At the r2SCAN+rVV10 with HSE06 band edges level, cubic KCl (100) grown on tetragonal GeO₂ (100) shows a VBO (KCl − GeO₂) of 1.83 eV and a CBO (KCl − GeO₂) of 4.68 eV.

According to r2SCAN+rVV10 with HSE06 band edges, tetragonal CuAlS₂ (110) grown on monoclinic Cu₂SiSe₃ (010) has a VBO (CuAlS₂ − Cu₂SiSe₃) of -1.15 eV and a CBO (CuAlS₂ − Cu₂SiSe₃) of 0.572 eV.

According to r2SCAN+rVV10 with HSE06 band edges, zinc-blende BeTe (110) grown on antifluorite Na₂O (110) has a VBO (BeTe − Na₂O) of 3.04 eV and a CBO (BeTe − Na₂O) of 1.83 eV.

At the r2SCAN+rVV10 with HSE06 band edges level, cubic Y₂O₃ (110) grown on trigonal Te (101̄0) shows a VBO (Y₂O₃ − Te) of -2.52 eV and a CBO (Y₂O₃ − Te) of 2.75 eV.

According to r2SCAN+rVV10 with HSE06 band edges, tetragonal CdAs₂ (110) grown on tetragonal BaTiO₃ (210) has a VBO (CdAs₂ − BaTiO₃) of 2.35 eV and a CBO (CdAs₂ − BaTiO₃) of -0.0291 eV.

At the r2SCAN+rVV10 with HSE06 band edges level, trigonal BaSb₂O₆ (112̄0) grown on tetragonal InPS₄ (100) shows a VBO (BaSb₂O₆ − InPS₄) of -1.43 eV and a CBO (BaSb₂O₆ − InPS₄) of -0.0306 eV.

According to r2SCAN+rVV10 with HSE06 band edges, cubic CdF₂ (111) grown on orthorhombic Si₂N₂O (010) has a VBO (CdF₂ − Si₂N₂O) of -3.22 eV and a CBO (CdF₂ − Si₂N₂O) of -4.64 eV.

According to r2SCAN+rVV10 with HSE06 band edges, zircon-type TaBO₄ (100) grown on hexagonal MoTe₂ (0001) has a VBO (TaBO₄ − MoTe₂) of -3.93 eV and a CBO (TaBO₄ − MoTe₂) of 0.150 eV.

At the r2SCAN+rVV10 with HSE06 band edges level, rock-salt LiI (100) grown on hexagonal MoSe₂ (0001) shows a VBO (LiI − MoSe₂) of -0.843 eV and a CBO (LiI − MoSe₂) of 2.72 eV.

According to r2SCAN+rVV10 with HSE06 band edges, Fm-3m Rb2O(110) on Pm-3m BaSnO3(110), fit 3 has a VBO (Rb₂O − BaSnO₃) of 2.21 eV and a CBO (Rb₂O − BaSnO₃) of 2.38 eV.

At the r2SCAN+rVV10 with HSE06 band edges level, cubic AlP (110) grown on cubic Ge (100), fit 4 shows a VBO (AlP − Ge) of -1.66 eV and a CBO (AlP − Ge) of -0.0664 eV.

According to r2SCAN+rVV10 with HSE06 band edges, rhombohedral Sr₃P₂O₈ (011̄2) grown on tetragonal CuGaS₂ (110) has a VBO (Sr₃P₂O₈ − CuGaS₂) of -3.00 eV and a CBO (Sr₃P₂O₈ − CuGaS₂) of 2.35 eV.

According to r2SCAN+rVV10 with HSE06 band edges, orthorhombic SrH₂ (100) grown on cubic CuBr (110) has a VBO (SrH₂ − CuBr) of -0.445 eV and a CBO (SrH₂ − CuBr) of 1.58 eV.

At the r2SCAN+rVV10 with HSE06 band edges level, cubic YNiBi (110) grown on monoclinic SrNb₂O₆ (010) shows a VBO (YNiBi − SrNb₂O₆) of 4.32 eV and a CBO (YNiBi − SrNb₂O₆) of 0.0339 eV.

According to r2SCAN+rVV10 with HSE06 band edges, R-3m Ba2NF(0001) on Pnma YF3(101) has a VBO (Ba₂NF − YF₃) of 6.75 eV and a CBO (Ba₂NF − YF₃) of -1.72 eV.

At the r2SCAN+rVV10 with HSE06 band edges level, F-43m BeTe(110) on Pnma PrScO3(100) (remark: 4f levels left out) shows a VBO (BeTe − PrScO₃) of 3.05 eV and a CBO (BeTe − PrScO₃) of -0.630 eV.

At the r2SCAN+rVV10 with HSE06 band edges level, tetragonal ZnGeP₂ (110) grown on cubic Si (110) shows a VBO (ZnGeP₂ − Si) of -0.256 eV and a CBO (ZnGeP₂ − Si) of 0.495 eV.

At the r2SCAN+rVV10 with HSE06 band edges level, trigonal GeO₂ (101̄1) grown on cubic Ho₂O₃ (100) (remark: 4f levels left out) shows a VBO (GeO₂ − Ho₂O₃) of -2.28 eV and a CBO (GeO₂ − Ho₂O₃) of -2.39 eV.

At the r2SCAN+rVV10 with HSE06 band edges level, cubic ZnS (100) grown on tetragonal Ca₂ZnN₂ (001) shows a VBO (ZnS − Ca₂ZnN₂) of -1.36 eV and a CBO (ZnS − Ca₂ZnN₂) of 0.448 eV.

According to r2SCAN+rVV10 with HSE06 band edges, tetragonal AlInAs₂ (100) [zincblende (110)] grown on pyrochlore Gd₂Ti₂O₇ (110) (remark: 4f levels left out) has a VBO (AlInAs₂ − Gd₂Ti₂O₇) of 2.35 eV and a CBO (AlInAs₂ − Gd₂Ti₂O₇) of -0.747 eV.

At the r2SCAN+rVV10 with HSE06 band edges level, R-3m NaTmS2(10-14) on Fd-3m Si(100) (remark: 4f levels left out) shows a VBO (NaTmS₂ − Si) of -1.97 eV and a CBO (NaTmS₂ − Si) of 0.0827 eV.

According to r2SCAN+rVV10 with HSE06 band edges, rhombohedral NaYS₂ (0001) grown on tetragonal CuGaSe₂ (101) has a VBO (NaYS₂ − CuGaSe₂) of -0.115 eV and a CBO (NaYS₂ − CuGaSe₂) of 1.70 eV.

At the r2SCAN+rVV10 with HSE06 band edges level, orthorhombic Ca₂SnO₄ (101) grown on cubic ZnS (110) shows a VBO (Ca₂SnO₄ − ZnS) of -1.23 eV and a CBO (Ca₂SnO₄ − ZnS) of -0.155 eV.

According to r2SCAN+rVV10 with HSE06 band edges, hexagonal BN (0001) grown on cubic SrO (100) has a VBO (BN − SrO) of -2.18 eV and a CBO (BN − SrO) of -1.44 eV.